Simulation summary

When hydrolysis of the Si–Ge bond in the SiGe cluster model SiH(OH)2-GeH3 by H2O in aqueous solution (associative pathway in pure water, 3 extra explicit H2O) is calculated with r2SCAN-D4/SMD//B3LYP-D4 (remark: this method missed its lab check; in ωB97M-V/SMD it lies below a neighboring minimum, so is no barrier from that side), the ΔG‡(TS1) vs. separated reactants (Si–O formation, 25 °C) is 50.5 kJ mol⁻¹, the Gibbs free energy of TS3 (H transfer) relative to the separated reactants at 25 °C is 49.4 kJ mol⁻¹ and the G(TS4) − G(separated reactants) for H transfer at 25 °C is 28.6 kJ mol⁻¹.

We ran r2SCAN+rVV10//rev-vdW-DF2 on the conversion of Mo(C6H6)2(g) + Si2H6(g) into MoSi2(s) + 2 C6H6(g) + 3 H2(g) (remark: this method missed its lab check, putting depositions too far uphill) and found that its ZPE-uncorrected reaction energy (electronic energies only) is -3.45 eV, its reaction free energy ΔG(T = 200 °C, pi = 1 bar for each gas) is -5.16 eV, its reaction free energy ΔG(T = 300 °C, pi = 1 bar for each gas) is -5.50 eV and its reaction free energy ΔG(T = 400 °C, pi = 1 bar for each gas) is -5.84 eV.

When a C atom (bonded to 3 H and C) of intact adsorbed EtSH on clean Rh(111) (adsorbed at an areal density of 1.01/nm²) is calculated with PBEsol ΔSCF on r2SCAN+rVV10 geometries (remark: not checked against measurements; at best metastable, as a reacted form is lower; the hole is probably overscreened in this small cell), the core-level C 1s binding-energy shift (relative to C bonded to 3 H and C in gaseous EtSH, after adding the adsorbate-free surface's work function) is -0.66 eV.

When AlF adsorbed on the Al/Ni-terminated NiAl(110) surface is calculated with detailed balance with unit sticking on optB88-vdW//rev-vdW-DF2 (remark: the same calculation in rev-vdW-DF2 missed its lab check on binding energies), the log10 of the desorption rate constant in s⁻¹ at 200 °C is -5.8, the log10 of the desorption rate constant in s⁻¹ at 300 °C is -2.1 and the log10 of the desorption rate constant in s⁻¹ at 400 °C is 0.5.